compound & case & method & remark & result \\
\hline
Os + Pt system (two neutral atoms in free space) & spin treatment: unrestricted, state: lowest found & scalar-relativistic CCSD(T) & unlike r2SCAN's & number of excess majority-spin electrons at a distance of 1 Å 2; number of excess majority-spin electrons at a distance of 1.2 Å 0.00 \\
Nb + Ir system (two neutral atoms in free space) & spin treatment: unrestricted, state: lowest found & scalar-relativistic r2SCAN & spin-contaminated, so the true ground state's may differ & number of excess majority-spin electrons at a distance of 0.35 Å 0.00; number of excess majority-spin electrons at a distance of 0.4 Å 0.00; number of excess majority-spin electrons at a distance of 1.2 Å 0.00 \\